Computed values

At the r²SCAN+rVV10 level, a single Mo adatom on a 1-ML pseudomorphic Pd overlayer on Cu(100) (remark: this method missed its lab check on metal adatoms; probably depends on the cell's size; functionals disagree on its spin; the added element's arrangement is assumed; one such structure, met by chance) shows an adsorption energy vs. the gas-phase atom in the incorporated or restructured geometry of -4.971 eV.